DFT results

formula & space group & case & method & remark & result \\
\hline
Sb₄S₃Te₃ & C2/m & [001] axis strained uniaxially by -2.4% & DFT-LDA & - & V/N 27.7 A^3/atom \\
AlGa₂P₂As & P3m1 & - & DFT (PBEsol) & without LO-TO splitting & ω_max(Γ) 433 cm⁻¹ \\
high-temperature Ru₂Ge₃ & - & - & DFT (PBEsol) & - & ΔH_f -0.39 eV per atom \\
MoW₃Ge₂Si₆ & C2/m & -3% biaxial strain parallel to (100), zero out-of-plane strain & SCAN & - & calculated band gap 0.00 eV \\